First-principles data

## zircon-type ZrSiO4, Li interstitial migration, q=+1
HSE06 results
remark: this method missed its lab check
activation energy for migration along [0 0 1]: 0.09 eV